Computed values

[r2SCAN+rVV10] CdAl2Br6Cl2 (space group P-3): VB1–VB2 splitting = 0.00 eV
[r2SCAN meta-GGA] calcium titanium oxide CaTiO3 (space group R-3): B/G = 2.28, longitudinal elastic wave velocity (v_l) = 7.99 km/s, transverse acoustic velocity = 4.20 km/s, v_m = 4.70 km/s, Debye temperature T_D = 610 K, minimum phonon thermal conductivity = 1.7 W m-1 K-1; vs experiment: CaTiO3 (Pnma): Debye temperature 750 K (calorimetric, from low-temperature heat capacity); CaTiO3 (orthorhombic, Pnma): longitudinal speed of sound 8.84 km/s (polycrystal); CaTiO3 (perovskite, Pnma): transverse speed of sound 5.07 km/s (isotropic aggregate)